Crystal, Space group, Method, Result
TaFe3, Fm-3m, HSE06 hybrid DFT, density of states within about 0.4 eV of the Fermi energy 0.594 states/eV per atom; spin polarisation in the vicinity of the Fermi level -13.68 %; largest local magnetic moment (spin contribution) 3.153 Bohr magnetons
ZrTi2Pd5, Imm2, DFT (PBEsol), density of states within about 0.4 eV of the Fermi energy 0.717 states/eV per atom